First-principles data

triclinic dimagnesium diborate | r2SCAN | ρ 2.92 g/cm³ | decomposition energy (negative if stable) -17 meV atom⁻¹ | atomisation energy per atom 6.18 eV/atom [measured: density = 2.92 g/cm³ (triclinic)]
TlCs3SiTe4 (P-43n) | r2SCAN+rVV10 | ρ 4.74 g/cm³ | decomposition energy (negative if stable) 31 meV atom⁻¹ | atomisation energy per atom 3.00 eV/atom